Simulation summary

When HF adsorbed on hydroxylated β-Ga2O3(010) with 5.8 terminal OH and 5.8 bridging OH per nm² (non-dissociative adsorption, θ = 0.73 nm⁻²) is calculated with r2SCAN+rVV10 (remark: not checked against measurements; at best metastable, as a reacted form is lower in r2SCAN+rVV10), the adsorption energy, negative when adsorption is favourable is -0.86 eV.
We ran ωB97M-V//r2SCAN+rVV10 on SiH2Cl2 adsorbed on the hydroxylated bixbyite In2O3 (111) surface (3.4 bridging OH nm⁻²) (non-dissociative adsorption, θ = 0.56 nm⁻²) (remark: not checked against measurements; a bond of the surface opens) and found that its adsorption energy, negative when adsorption is favourable is -1.72 eV.
When Ti(OMe)4 adsorbed on Si0.5Ge0.5(100)-(2×1), with one H on each dimer atom (non-dissociative adsorption, θ = 0.82 nm⁻²) is calculated with ωB97M-V//r2SCAN+rVV10 (remark: not checked against measurements; one random arrangement of the alloy; counts from the monomer, though the vapour can be largely dimers), the adsorption energy, negative when adsorption is favourable is -0.69 eV.
When Co(tmeda)Cl2 adsorbed on Co/Si-terminated CoSi(100) precovered with 14.1 Si per nm² (1.56 nm² cell, tmeda: tetramethylethylenediamine) is calculated with optB88-vdW//rev-vdW-DF2 (remark: the same calculation in rev-vdW-DF2 missed its lab check on clean surfaces; the surface itself rearranges; an adsorbed state may be short-lived), the surface binding energy of the adsorbate, Eb (negative if bound) is -2.28 eV.
We ran ωB97M-V//r2SCAN+rVV10 on CF3 adsorbed on bare Si(100), with buckled dimers (p(2×2)) (coverage 0.85 per nm², intact) (remark: the same calculation in r2SCAN+rVV10 missed its lab check; at best metastable, as a reacted form is lower in r2SCAN+rVV10) and found that its adsorption energy, negative when adsorption is favourable is -3.07 eV.
We ran rev-vdW-DF2 on adsorbed CH3OH on ε-TaN(10-11) (N termination) (remark: this method missed its lab check) and found that its surface binding energy of the adsorbate, Eb (negative if bound) is -1.49 eV and its ΔEf (vs. CH4(g), H2O(g), H2(g)) is -0.31 eV.
We ran RPBE//rev-vdW-DF2 on BH2N(CH3)2 on Mo(321) (remark: the same calculation in rev-vdW-DF2 missed its lab check) and found that its surface binding energy of the adsorbate, Eb (negative if bound) is -1.33 eV and its E_form using BH3, NH3, CH4 and H2 gases as references is -0.61 eV.
When cyclo[CH2CH2CH2CH2CH2CH2CHCH]* on Rh(211) is calculated with optB88-vdW//rev-vdW-DF2 (remark: the same calculation in rev-vdW-DF2 missed its lab check), the surface binding energy of the adsorbate, Eb (negative if bound) is -2.10 eV and the reaction energy of formation from gaseous CH4 and gaseous H2 is 4.72 eV.